Calculated properties

| formula | symmetry | case | functional | result |
|---|---|---|---|---|
| GaSiTe | R-3m | - | r2SCAN+D4 | volume per atom 26.7 Å³ per atom |
| Hf3SnS8 | P-3m1 | - | HSE06 | computed band gap Eg 0.60 eV |
| WRh | P4/mmm | - | r²SCAN | average formation energy E_f for a vacancy set 3.07 eV |
| Cd4ZnBe3S8 | C2 | - | r2SCAN+rVV10 | modulus of elasticity in shear 31 GPa; Young modulus 83 GPa |
| ThNiBN | P4/nmm | - | r2SCAN+rVV10 | theoretical density 10.47 g/cc; decomposition energy (negative if stable) -6 meV atom⁻¹; E_coh 6.73 eV per atom; DOS(EF) 0.47 per eV per atom |
| SrO2 | I4/mmm | - | r2SCAN0 | low-frequency dielectric constant 11.2 |
| BeGeAs2 | I-42d | start: r²SCAN | GW (G0W0 from r2SCAN) | computed band gap Eg 1.53 eV |
| BeZrN2 | P3m1 | - | r²SCAN | theoretical density 5.00 g/cc; E_coh 6.14 eV per atom |